{"compound": "RbLiGa2S4", "space_group": "I-4, no. 82", "method": "DFT-HSE06", "calculated energy gap [eV]": 3.58}